SrCaScRuO6 (R3) / HSE03 (remark: doubtful: it includes the strain energy of another functional's geometry) / alloy formation enthalpy from the R-3 parent compounds Sr2ScRuO6 and Ca2ScRuO6 7.862 meV/atom